low-density a-InGaZnO₄ (5.24 g/cm³) with interstitial Cl, mean of the values at the individual sites | HSE06 + transition-state theory with r²SCAN prefactors (remark: a learned potential made the glass; not checked against measurements; a lower hop is often missed; one hop doesn't show how mobile it is; leaves out hops that are too fast for the theory, which lowers the mean) | log10(rate/s⁻¹) of the lowest-barrier Cl hop to a new site, q = -1, T = 100 °C 3.0 | log10(rate/s⁻¹) of the lowest-barrier Cl hop to a new site, q = -1, T = 250 °C 5.7 | log10(rate/s⁻¹) of the lowest-barrier Cl hop to a new site, q = -1, T = 400 °C 7.3